DFT results

r2SCAN meta-GGA predicts that the monoclinic Sc5AsTe5 (100) surface (space group C2/m, monoclinic) (12.0 Å film) has a density of states within about 0.2 eV of the Fermi level of 0.621 states/eV per atom.

DFT (PBEsol) gives the (001) surface of Ta2W (space group I4/mmm) (19.5 Å film) a density of states within about 0.2 eV of the Fermi level of 0.880 states/eV per atom.

rev-vdW-DF2 predicts that hexagonal Pd6Ge2As (space group P-62m, hexagonal) has a density of states within about 0.2 eV of the Fermi level of 0.203 states/eV per atom.

HSE06 hybrid DFT gives MgZrPtAg (space group F-43m) a density of states within about 0.2 eV of the Fermi level of 0.559 states/eV per atom and a mean Fermi velocity of 5.168 10⁵ m/s.

DFT (PBEsol) gives a (110) film of VPt3Zn2 (about 8 Å thick ({110} on the underlying tetragonal axes)) a density of states within about 0.2 eV of the Fermi level of 0.770 states/eV per atom.

r²SCAN+rVV10 predicts that the hexagonal Sc6AgTe2 (10-10) surface (space group P-62m, hexagonal) (20.2 Å film) has a density of states within about 0.2 eV of the Fermi level of 1.104 states/eV per atom.

r2SCAN meta-GGA gives rhombohedral Mg4Au3As (space group R-3m, rhombohedral) a density of states within about 0.2 eV of the Fermi level of 0.278 states/eV per atom.

DFT (PBEsol) predicts that the orthorhombic ordered Zr0.5Ti1.5N (010) surface (space group Amm2, orthorhombic) (10.4 Å film) has a density of states within about 0.2 eV of the Fermi level of 0.783 states/eV per atom.

r²SCAN+rVV10 predicts that a nanosheet of monoclinic Zr2WTiTe8 (space group C2/m, monoclinic) (2 layers) has a density of states within about 0.2 eV of the Fermi level of 0.577 states/eV per atom.

WC predicts that the orthorhombic Y2PdGe (010) surface (space group Amm2, orthorhombic) (5.8 Å film) has a density of states within about 0.2 eV of the Fermi level of 1.107 states/eV per atom.

DFT-LDA predicts that the tetragonal SrRhGa (101) surface (space group P4/nmm, tetragonal) (11.2 Å film) has a density of states within about 0.2 eV of the Fermi level of 0.798 states/eV per atom.

DFT (PBEsol) predicts that the tetragonal Co8Ga (001) surface (space group I4/mmm, tetragonal) (5.2 Å film) has a density of states within about 0.2 eV of the Fermi level of 1.363 states/eV per atom, a spin polarisation near the Fermi level of -72.37 % and a largest spin moment on one atom of 1.795 μB.

HSE06 hybrid DFT predicts that the orthorhombic Fe11Si (010) surface (space group Cmmm, orthorhombic) (17.7 Å film) has a density of states within about 0.2 eV of the Fermi level of 0.382 states/eV per atom, a spin polarisation near the Fermi level of -40.51 % and a largest spin moment on one atom of 3.142 μB.

HSE12s+SOC gives the trigonal LaYCu2Si2 (11-20) surface (space group P-3m1, trigonal) (4.1 Å film) (remark: doubtful: the cells may differ in a second way, such as a distortion that only some of them made, so their differences needn't come from the stated change) a density of states within about 0.2 eV of the Fermi level of 0.323 states/eV per atom.

r²SCAN+rVV10 gives the orthorhombic Hf2Zn2Ga (110) surface (space group Cmmm, orthorhombic) (8.0 Å film) a density of states within about 0.2 eV of the Fermi level of 0.802 states/eV per atom.

DFT-LDA gives the (001) surface of CoAl (space group P213) (9.1 Å film) a density of states within about 0.2 eV of the Fermi level of 1.037 states/eV per atom, a spin polarisation near the Fermi level of -42.88 % and a largest spin moment on one atom of 0.693 μB.

r2SCAN meta-GGA gives the monoclinic AgTeSe4 (110) surface (space group P2/c, monoclinic) (7.9 Å film) a density of states within about 0.2 eV of the Fermi level of 0.412 states/eV per atom.

HSE06+D3(BJ) predicts that a sheet of MoTe2 (space group P21/m) (2 layers) (remark: doubtful: the average over energy may be far from the value at the Fermi level itself, and can even change the other way) has a density of states within about 0.2 eV of the Fermi level of 0.102 states/eV per atom.

HSE06 hybrid DFT gives the tetragonal MgLa3Al2 (110) surface (space group P4/mmm, tetragonal) (5.3 Å film) a density of states within about 0.2 eV of the Fermi level of 0.750 states/eV per atom.

PBEsol+D4 predicts that the B1 AmP (110) surface (10.0 Å film) has a density of states within about 0.2 eV of the Fermi level of 1.442 states/eV per atom, a spin polarisation near the Fermi level of 93.26 % and a largest spin moment on one atom of 5.939 μB.

SCAN+rVV10 gives the rhombohedral Sb3Te2 (11-20) surface (space group R-3m, rhombohedral) (10.5 Å film) a density of states within about 0.2 eV of the Fermi level of 0.433 states/eV per atom.

HSE06 hybrid DFT gives the (10-10) surface of Ag2V3S6Te (space group P-62m) (4.7 Å film) a density of states within about 0.2 eV of the Fermi level of 0.299 states/eV per atom.

WC predicts that the (111) surface of Pd6Zn2B (space group Fm-3m) (4.6 Å film) (remark: doubtful) has a density of states within about 0.2 eV of the Fermi level of 0.437 states/eV per atom.

GAM predicts that a nanosheet of hexagonal TaSe2 (space group P-6m2, hexagonal) (1 layer) has a density of states within about 0.2 eV of the Fermi level of 0.797 states/eV per atom.